Computed values

r2SCAN gives Y2SiTe [R-3m] a shear modulus of 42 GPa and a Young's modulus of 102 GPa.